First-principles data

gaseous TiMeF2, name: difluoro(methyl)titanium by ωB97M-V//ωB97X-D3(BJ) (remark: not checked against measurements; a ground state's spin is unsure) -> adiabatic electron affinity 0.85 eV, anion VDE 1.17 eV
RhAl (Pm-3m), Al vacancy at the antiphase boundary on (110), with a shift of 1/2[1-11], after sliding sideways from the ideal structure by DFT (r2SCAN) (remark: not checked against measurements; the reference site may not be converged) -> E$_{seg}$ at the site nearest the fault plane, negative for binding 1.183 eV, segregation energy at the lowest-energy site near the fault (negative = bound) 0.500 eV
adsorbate-free m-HfO$_{2}$($\bar{1}$11), reaction Hf* + 2 Zn(CH3)2(g) → [2 Zn in Hf's place]* + Hf(CH3)4(g) at a top Hf atom (originally bonded to 6 O), cell area 1.31 nm² by ωB97M-V//r2SCAN+rVV10 (remark: not checked against measurements) -> ΔE$_{conv}$ 5.00 eV
amorphous TiO2 with 4.1 OH per nm², bis(ethylcyclopentadienyl)ruthenium adsorbed on a full inhibitor layer of butylphosphonic acid (bound by BuPO3H2 + OH* → PC4H10O3* + H2O; 3.4 per nm²), 1.46 nm² cell by HSE06-D3(BJ)//r2SCAN+rVV10 (remark: not checked against measurements; one patch of a glass that a learned potential made) -> energy of molecular adsorption, with negative values meaning bound -0.91 eV